vapor-phase ligand metathesis of MoI$_{4}$ with BCl$_{3}$ giving MoClI$_{3}$ and BCl$_{2}$I; PBE0-D3(BJ)//ωB97X-D3(BJ) (remark: not checked against measurements); heat of reaction ΔH at 298 K: 36.9 kJ/mol
gas-phase abstraction Ni(tmeda)Cl$_{2}$ + OH → Ni(CH$_{3}$N(CH$_{2}$)CH$_{2}$CH$_{2}$N(CH$_{3}$)CH$_{3}$)Cl$_{2}$ + H$_{2}$O, tmeda: tetramethylethylenediamine; PW6B95-D3(BJ)//ωB97X-D3(BJ) (remark: the same calculation in ωB97M-V missed its lab check on transition metals' reaction enthalpies; spin-contaminated); heat of reaction ΔH at 298 K: -151.4 kJ/mol
reaction of WCl$_{4}$I$_{2}$ with HI to form WCl$_{3}$I$_{3}$ and HCl in the gas phase; CCSD(T)//ωB97X-D3(BJ) (remark: the same calculation in ωB97M-V missed its lab check on transition metals' reaction enthalpies); heat of reaction ΔH at 298 K: 3.2 kJ/mol
the gas-phase protolysis In(CH3O)(CH3)2 + CH3OH → In(CH3O)2(CH3) + CH4; PW6B95-D3(BJ)//ωB97X-D3(BJ); heat of reaction ΔH at 298 K: -49.4 kJ/mol
gas-phase protolysis Ir(acac)(CO)2 + CH3CH(CH3)OH → Ir(CH3CH(CH3)O)(CO)2 + Hacac, Hacac: acetylacetone (enol), acac: acetylacetonate; ωB97M-V//ωB97X-D3(BJ) (remark: this method missed its lab check on transition metals' reaction enthalpies); heat of reaction ΔH at 298 K: 142.7 kJ/mol; reaction free energy ΔG at 100 °C and 1 bar: 131.0 kJ/mol; reaction free energy ΔG at 200 °C and 1 bar: 128.3 kJ/mol; reaction free energy ΔG at 300 °C and 1 bar: 125.7 kJ/mol; reaction free energy ΔG at 400 °C and 1 bar: 123.3 kJ/mol
reaction of Sn(CH$_{3}$)$_{3}$Cl with HCl to form Sn(CH$_{3}$)$_{2}$Cl$_{2}$ and CH$_{4}$ in the gas phase; PW6B95-D3(BJ)//ωB97X-D3(BJ); heat of reaction ΔH at 298 K: -118.0 kJ/mol
the gas-phase abstraction MoOCl3 + SiCl3 → MoOCl2 + SiCl4; PBE0-D3(BJ)//ωB97X-D3(BJ) (remark: the same calculation in ωB97M-V missed its lab check on transition metals' reaction enthalpies); heat of reaction ΔH at 298 K: -120.1 kJ/mol
the gas-phase protolysis In(CH3)3 + CH3SH → In(CH3S)(CH3)2 + CH4; PW6B95-D3(BJ)//ωB97X-D3(BJ); heat of reaction ΔH at 298 K: -120.3 kJ/mol
gas-phase oxidative addition Rh(hfac)(CO)$_{2}$ + H$_{2}$O → RhH(hfac)(OH)(CO)$_{2}$, hfac: hexafluoroacetylacetonate; ωB97M-V//ωB97X-D3(BJ) (remark: this method missed its lab check on transition metals' reaction enthalpies); heat of reaction ΔH at 298 K: 108.1 kJ/mol; reaction free energy ΔG at 100 °C and 1 bar: 161.9 kJ/mol; reaction free energy ΔG at 200 °C and 1 bar: 176.4 kJ/mol; reaction free energy ΔG at 300 °C and 1 bar: 190.8 kJ/mol; reaction free energy ΔG at 400 °C and 1 bar: 204.9 kJ/mol
protolytic cleavage of a ligand from HfF$_{4}$ by HN(CH$_{3}$)$_{2}$ yielding Hf(N(CH$_{3}$)$_{2}$)F$_{3}$ and HF in the gas phase; ωB97M-V//ωB97X-D3(BJ) (remark: this method missed its lab check on transition metals' reaction enthalpies); heat of reaction ΔH at 298 K: 103.2 kJ/mol; reaction free energy ΔG at 100 °C and 1 bar: 104.8 kJ/mol; reaction free energy ΔG at 200 °C and 1 bar: 105.7 kJ/mol; reaction free energy ΔG at 300 °C and 1 bar: 106.5 kJ/mol; reaction free energy ΔG at 400 °C and 1 bar: 107.3 kJ/mol
reaction of Ti(CH$_{3}$)Cl$_{3}$ with HI to form Ti(CH$_{3}$)Cl$_{2}$I and HCl in the gas phase; r²SCAN-D4//ωB97X-D3(BJ) (remark: the same calculation in ωB97M-V missed its lab check on transition metals' reaction enthalpies); heat of reaction ΔH at 298 K: 14.0 kJ/mol
the gas-phase abstraction Pt(CH3)3Cp + F → Pt(CH2)(CH3)2Cp + HF; ωB97M-V//ωB97X-D3(BJ) (remark: this method missed its lab check on transition metals' reaction enthalpies); heat of reaction ΔH at 298 K: -142.8 kJ/mol; reaction free energy ΔG at 100 °C and 1 bar: -151.4 kJ/mol; reaction free energy ΔG at 200 °C and 1 bar: -154.2 kJ/mol; reaction free energy ΔG at 300 °C and 1 bar: -157.2 kJ/mol; reaction free energy ΔG at 400 °C and 1 bar: -160.3 kJ/mol